{"compound": "reaction Ru(hfac)2* + H* → Ru(hfac)* + Hhfac* on Ru(0001)", "system": "Hhfac: hexafluoroacetylacetone (enol), hfac: hexafluoroacetylacetonate", "method": "rev-vdW-DF2", "remark": "this method puts whole depositions too far uphill", "energy of reaction with all species adsorbed separately [eV]": 0.87}
{"compound": "reaction Co(CO)3(NO)(g) + 3 H2O(g) → Co(s) + 3 CO2(g) + 3 H2(g) + NO(g)", "method": "RPBE//rev-vdW-DF2", "remark": "this method missed its lab check, putting depositions too far uphill", "reaction energy (electronic) [eV]": 1.42, "free energy change of the reaction at 200 °C, 1 bar of each gas [eV]": -0.55, "free energy change of the reaction at 300 °C, 1 bar of each gas [eV]": -0.84, "free energy change of the reaction at 400 °C, 1 bar of each gas [eV]": -1.14}
{"compound": "isolated neutral Li–Li atom pair", "system": "lowest-energy electronic solution found", "method": "scalar-relativistic r²SCAN", "excitation energy from the lowest to the next electron configuration found at 0.4 Å [eV]": 0.27, "excitation energy from the lowest to the next electron configuration found at 0.45 Å [eV]": 0.10, "excitation energy from the lowest to the next electron configuration found at 0.5 Å [eV]": 0.02, "excitation energy from the lowest to the next electron configuration found at 0.6 Å [eV]": 0.21, "excitation energy from the lowest to the next electron configuration found at 0.7 Å [eV]": 0.31, "excitation energy from the lowest to the next electron configuration found at 0.8 Å [eV]": 0.36}
{"compound": "O_i in a-In-Ga-Zn-O (In:Ga:Zn = 3:1:2)", "system": "at a site where it rests at charge 0 as a peroxide ion, with O bonded to In at 2.12 Å, In at 2.20 Å, and O bonded to Zn at 2.03 Å, In at 2.19 Å, In at 2.27 Å, Fermi level at the conduction band minimum, against ½O2", "method": "r²SCAN", "remark": "a learned potential made the glass; not checked against measurements, and a related check on crystals missed; one site in one model", "formation energy in charge state 0 [eV]": 0.97, "formation energy in charge state -2 [eV]": -0.40}
{"compound": "gaseous tris(acetylacetonato)indium (In(acac)3)", "system": "In atom (bonded to 6 O), isolated molecule", "method": "r²SCAN ΔSCF on r²SCAN+rVV10 geometries", "remark": "its lab check passed, but lacked some of these elements; its calibration, in a metal, may not carry over", "indium 3d5/2 ionisation energy referred to the vacuum level and calibrated against one measured line [eV]": 449.78}
{"compound": "the gas-phase reaction YCl3(NHMe2) → YCl3 + HNMe2", "method": "PBE0-D3(BJ)", "Y-N internuclear distance to the outgoing ligand in the undissociated reactant [Å]": 2.402, "total Mayer-Wiberg bond order to the leaving ligand": 0.41, "relaxed force constant (1/compliance constant) of the scissile bond [N/m]": 103, "QTAIM charge of the leaving ligand in the reactant [e]": 0.09, "vertical electronic dissociation energy (unrelaxed fragments) [kJ mol⁻¹]": 175}
{"compound": "bond cleavage in CH₃CH(CH₃)CH₃* yielding CH₃C(CH₃)CH₃* and H* on the Mo/N-terminated (001) facet of β-phase Mo₂N", "method": "harmonic transition-state theory on rev-vdW-DF2", "remark": "this method missed its lab check on barriers", "log10(k1/s⁻¹), forward step, T = 200 °C": 4.2, "log10(k1/s⁻¹), forward step, T = 300 °C": 5.6, "log10(k1/s⁻¹), forward step, T = 400 °C": 6.6, "base-10 logarithm of the per-site reverse rate constant in s⁻¹ at 300 °C and unit coverages": 4.7, "log10 of the fraction of gas-phase collisions with the surface that lead to reaction at 300 °C": -5.4}
{"compound": "NiCl₂⁻ formation through loss of neutral C₂H₄ in DEA to gaseous NiCl₂(C₂H₄)", "method": "B2GP-PLYP-D3(BJ)//ωB97X-D3(BJ)", "remark": "not checked against measurements", "thermochemical reaction threshold ΔE(0 K) [eV]": -2.82}
{"compound": "gas-phase negative ion formation via e⁻ + CCl₂Br₂ → CClBr₂⁻ + Cl", "method": "B2GP-PLYP-D3(BJ)//ωB97X-D3(BJ)", "remark": "not checked against measurements", "thermochemical reaction threshold ΔE(0 K) [eV]": 0.67}
{"compound": "clean Cu(111) surface", "system": "butyltrihydroxysilane adsorbed, slab cell with a surface area of 0.88 nm²", "method": "optB88-vdW//r²SCAN+rVV10", "remark": "not checked against measurements; crowded by its periodic images", "molecular E_ads, negative for exothermic adsorption [eV]": -0.99}
{"compound": "amorphous In-Ga-Zn oxide (In:Ga:Zn = 10:1:1)", "system": "O atom (bonded to 4 In; 3.90 Å from the defect) at interstitial H (charge +1; as a hydroxyl; nearest metals In at 2.6 Å, In at 2.6 Å, In at 3.0 Å, In at 3.1 Å and In at 3.2 Å)", "method": "r²SCAN", "remark": "not checked against measurements; a learned potential made the glass; includes a lasting rearrangement of the glass; without the cell's charged background, about 0.2 eV higher per unit of positive charge; with the core hole its sign may differ", "initial-state chemical shift of the O 1s binding energy from its mean in the defect-free film [eV]": 0.37, "O 1s binding energy shift in the initial-state approximation, relative to the same atom without the defect [eV]": 0.21}
{"compound": "CH₃NH₂ adsorbed on tetragonal MoSi₂(110) with mixed Mo/Si termination", "method": "RPBE//rev-vdW-DF2", "remark": "the same calculation in rev-vdW-DF2 missed its lab check", "adsorption energy ΔE_ads (exothermic negative) [eV]": -0.69, "formation energy w.r.t. CH₄(g) + NH₃(g) + H₂(g) [eV]": 0.47}